HSE06 gives Tl2Hg3F8 [C2/m] a theoretical band-gap energy of 2.91 eV.
r2SCAN gives V6GaSn [Pm-3] a plasma frequency of 1.99 eV, an rms band velocity at the Fermi level of 1.58 ×10⁵ m/s and a figure of merit ρ_0λ of 21.4 ×10⁻¹⁶ Ω m².